First-principles data

compound  case  method  remark  smallest principal value of the zero-frequency dielectric tensor  principal static dielectric constant ε$_{2}$ (ε$_{1}$ ≤ ε$_{2}$ ≤ ε$_{3}$)  highest principal value of the static permittivity tensor
perovskite-type TbScO$_{3}$  orthorhombic Pnma, pseudocubic axes a ≤ b ≤ c, single domain at 0 K, cell clamped at its zero-stress geometry  DFT (LDA)  -  21.1  24.6  27.1
TiO$_{2}$ in the rutile structure with Zn on 1 of the Ti sites and 1 O site left vacant in 12 formula units  lowest arrangement found, stress-free, space group Pm, the ideal rutile cell's axes a ≤ b, single domain at 0 K and fixed strain  DFT (PBEsol)  the same calculation in r2SCAN+rVV10 missed its lab check; a very soft mode makes the permittivity uncertain along one axis; the cell is polar, so this may be a frozen ferroelectric's response; undoped rutile TiO2 comes out much too soft  103  116  401
(Mg, W) co-doped rutile TiO$_{2}$ with 1 Mg and 1 W on Ti sites in 8 formula units  lowest in energy of the configurations sampled, zero-stress P1 structure, undistorted rutile axes a ≤ b, monodomain at 0 K with strain held fixed  DFT (PBEsol)  the same calculation in r2SCAN+rVV10 missed its lab check; the cell is polar, so this may be a frozen ferroelectric's response; undoped rutile TiO2 comes out much too soft  79.8  92.8  121
TiO$_{2}$ in the rutile structure with Al on 2 of the Ti sites and 1 O site left vacant in 16 formula units  lowest arrangement found, (110) film at -2% biaxial strain, space group Fmm2, the ideal rutile cell's axes a ≤ b, single domain at 0 K and fixed strain  DFT (PBEsol)  the same calculation in r2SCAN+rVV10 missed its lab check; the rutile cell can't hold a distortion that may lower it; for one orientation of the dopants; undoped rutile TiO2 comes out much too soft  36.3  36.4  131
barium- and tantalum-doped TiO$_{2}$ anatase (1 Ba and 2 Ta in place of titanium in 8 formula units)  lowest-energy configuration found, relaxed to zero stress, space group P2, parent anatase axes with a ≤ b, single domain at 0 K and constant strain  DFT (PBEsol)  the same calculation in r2SCAN+rVV10 missed its lab check  20.5  33.0  47.1
perovskite-type SrTiO$_{3}$  single-domain P-1 phase at 0 K, (111) thin film with -2% in-plane biaxial strain, axes a$_{pc}$ ≤ b$_{pc}$ ≤ c$_{pc}$, strain held fixed  DFT (LDA)  the same calculation in r2SCAN+rVV10 missed its lab check; functionals disagree over twofold along one direction; omits the quantum motion that keeps real SrTiO3 non-polar  150  186  234
perovskite-type CaZrO$_{3}$  single-domain P21/c phase at 0 K, (111) thin film with 0% in-plane biaxial strain, axes a$_{pc}$ ≤ b$_{pc}$ ≤ c$_{pc}$, strain held fixed  DFT (PBEsol)  not checked against measurements  33.0  36.7  64.4
perovskite-phase SrTiO$_{3}$ with Ba occupying 1 of the Sr sites in 4 formula units  (001) film at +2% biaxial strain, space group Pm, pseudocubic axes a ≤ b, single domain at 0 K and fixed strain  DFT (PBEsol)  the same calculation in r2SCAN+rVV10 missed its lab check; functionals give different space groups; for one orientation of the dopants; the cell is polar, so this may be a frozen ferroelectric's response; omits the quantum motion that keeps real SrTiO3 non-polar  35.4  73.6  104
(111)-oriented SrTiO$_{3}$/SrSnO$_{3}$ perovskite superlattice  2 and 2 cation planes in turn, stress-free, space group Pc, pseudocubic axes a ≤ b ≤ c, single domain at 0 K and fixed strain  DFT (LDA)  the same calculation in r2SCAN+rVV10 missed its lab check; omits the quantum motion that keeps real SrTiO3 non-polar  31.3  49.5  60.8
perovskite-type PbZrO$_{3}$  monodomain R3c crystal, stress-free lattice, a ≤ b ≤ c in the pseudocubic frame, fixed-strain values at 0 K  DFT (PBEsol)  not checked against measurements; the cell is polar, so this may be a frozen ferroelectric's response  44.3  83.5  85.2
Ga/Cl co-substituted rutile TiO$_{2}$ (2 Ti-site Ga and 2 O-site Cl per 8 f.u.)  Cm symmetry, lowest in energy of the configurations tested, zero-stress cell, axes as in ideal rutile (a ≤ b), single domain at constant strain and 0 K  DFT (LDA)  the same calculation in r2SCAN+rVV10 missed its lab check; the cell is polar, so this may be a frozen ferroelectric's response; undoped rutile TiO2 comes out much too soft  19.6  42.9  43.3
RP Sr$_{4}$Ti$_{3}$O$_{10}$  (001) film at -1% biaxial strain, space group Cmce, the ideal Ruddlesden-Popper cell's axes a ≤ b, single domain at 0 K and fixed strain  r2SCAN+rVV10 with PBEsol's Born charges and ε∞  this method missed its lab check  42.8  117  118
perovskite SrTiO3 with 1 Zr for Ti in 4 formula units  stress-free, space group P1, pseudocubic axes a ≤ b ≤ c, single domain at 0 K and fixed strain  r2SCAN+rVV10 with PBEsol's Born charges and ε∞  this method missed its lab check; the cell is polar, so this may be a frozen ferroelectric's response; its symmetry isn't settled; omits the quantum motion that keeps real SrTiO3 non-polar  47.2  159  212
anatase TiO2 with 3 Sn for Ti in 8 formula units  one quasi-random cell, stress-free, space group P2, the ideal anatase cell's axes a ≤ b, single domain at 0 K and fixed strain  DFT (LDA)  the same calculation in r2SCAN+rVV10 missed its lab check  16.8  32.8  39.1
rutile TiO$_{2}$  (101) film commensurately strained to RhO$_{2}$, P21/c symmetry, axes in the ideal rutile setting, single-domain response at constant strain and 0 K  DFT (LDA)  the same calculation in r2SCAN+rVV10 missed its lab check; functionals disagree over twofold along one direction; undoped rutile TiO2 comes out much too soft  124  165  253
(Nb, N) co-substituted perovskite SrTiO$_{3}$ (1 Nb on Ti sites and 1 N on O sites per 8 formula units)  0 K clamped monodomain response, lowest-energy atomic arrangement found, zero-stress geometry in P1, axes a$_{pc}$ ≤ b$_{pc}$ ≤ c$_{pc}$  DFT (LDA)  the same calculation in r2SCAN+rVV10 missed its lab check; a very soft mode makes the permittivity uncertain along one axis; the cell is polar, so this may be a frozen ferroelectric's response; omits the quantum motion that keeps real SrTiO3 non-polar  115  242  404